Task: estimate the G0W0@r2SCAN result for Rb$_2$Se$_2$O$_5$ in P1.
Answer: minimum direct G0W0 band gap (r2SCAN starting point) 6.61 eV and difference between the direct and fundamental band gaps (G0W0 from r2SCAN) 0.10 eV